First-principles data

RhIr2Mg3 (space group P4/mmm), on the lattice of RhNi2Mg3 | DFT (PBEsol) | lowest optical-branch frequency at the BZ center (negative for an imaginary mode) 100.6 cm-1
Cd3MgTe4 (space group No. 156), +2% uniaxial strain along [1-100] | DFT (r2SCAN) | lowest optical-branch frequency at the BZ center (negative for an imaginary mode) 24.15 cm-1
AlScN2 (space group No. 12) | PET-MAD-S 1.6 (machine-learned potential) | lowest optical-branch frequency at the BZ center (negative for an imaginary mode) 207.8 cm-1
TeO2 (tellurium(IV) oxide) (space group No. 41) | rVV10 | lowest optical-branch frequency at the BZ center (negative for an imaginary mode) -51.24 cm-1
α-titanium (space group No. 194), +2.4% biaxial strain in the (10-10) plane, other dimensions held | PET-MAD-S 1.6 (machine-learned potential) | lowest optical-branch frequency at the BZ center (negative for an imaginary mode) 119.9 cm-1
baddeleyite-type TiO2 (space group P21/c), +1.5% biaxial strain in the (001) plane | DFT (r2SCAN) | lowest optical-branch frequency at the BZ center (negative for an imaginary mode) 132.0 cm-1
In2PBi (space group No. 156) | DFT (r2SCAN) | lowest optical-branch frequency at the BZ center (negative for an imaginary mode) 18.89 cm-1
AlPd3 (space group No. 221), on the lattice of Pd3In | DFT (PBEsol) | lowest optical-branch frequency at the BZ center (negative for an imaginary mode) 99.05 cm-1
FeInB2O6 (space group No. 148), -2% uniaxial strain along [11-20] | MACE-MPA-0 (machine-learned potential) (remark: not the ground state) | lowest optical-branch frequency at the BZ center (negative for an imaginary mode) 163.9 cm-1
Cu2Pt (space group No. 164) | vdW-DF-C09 | lowest optical-branch frequency at the BZ center (negative for an imaginary mode) 88.03 cm-1
Sc2Sr3O5Se (space group No. 123), on the lattice of Sr3Sc2O5Te | N12 | lowest optical-branch frequency at the BZ center (negative for an imaginary mode) -42.17 cm-1 | average high-frequency dielectric constant 4.752 | direction-averaged n(0) 2.180 | birefringence Δn (ne − no) -0.010
Mg2HgZn2Se5 (space group I-4m2), at 1.5 GPa | DFT (PBEsol) | lowest optical-branch frequency at the BZ center (negative for an imaginary mode) 25.62 cm-1
CuLi2RbSe2 (space group No. 107) | PBEsol+D3 | lowest optical-branch frequency at the BZ center (negative for an imaginary mode) 31.71 cm-1
CuCo3W2 (space group No. 166), on the lattice of Nb2Co3Cu | DFT (PBEsol) | lowest optical-branch frequency at the BZ center (negative for an imaginary mode) -45.32 cm-1
NbCdBr4 (space group C2/m), on the lattice of NbCdI4 | rVV10 | lowest optical-branch frequency at the BZ center (negative for an imaginary mode) 36.55 cm-1
TiS2 (titanium disulphide) (space group No. 160), on the lattice of TiSe2 | HSE06+D3(BJ) | lowest optical-branch frequency at the BZ center (negative for an imaginary mode) 113.5 cm-1
Rh9Ta2Zr (space group No. 164) | DFT (r2SCAN) | lowest optical-branch frequency at the BZ center (negative for an imaginary mode) 97.62 cm-1
4H-Ag (space group P63/mmc), -1.2% uniaxial strain along [11-20] | DFT (r2SCAN) | lowest optical-branch frequency at the BZ center (negative for an imaginary mode) 47.79 cm-1
PbSnCd2PAs3 (space group No. 1) | DFT (PBEsol) | lowest optical-branch frequency at the BZ center (negative for an imaginary mode) 39.96 cm-1
LuKTe2 (space group No. 166) | DFT (r2SCAN) | lowest optical-branch frequency at the BZ center (negative for an imaginary mode) 87.35 cm-1
CsKRb2Mg4P4 (space group I4mm) | r²SCAN+D3(BJ)-ATM | lowest optical-branch frequency at the BZ center (negative for an imaginary mode) 65.96 cm-1 | average high-frequency dielectric constant 5.544 | direction-averaged n(0) 2.354 | birefringence Δn (ne − no) -0.190
Mg3ZnSi2O8 (space group Cm), +2% uniaxial strain along [001] | DFT (r2SCAN) | lowest optical-branch frequency at the BZ center (negative for an imaginary mode) 80.97 cm-1
Zn4CdS4Te (space group No. 160), on the lattice of MgZn4S4Te | DFT (r2SCAN) | lowest optical-branch frequency at the BZ center (negative for an imaginary mode) 32.97 cm-1
Mo2Ni (space group I4/mcm) | vdW-DF | lowest optical-branch frequency at the BZ center (negative for an imaginary mode) 123.9 cm-1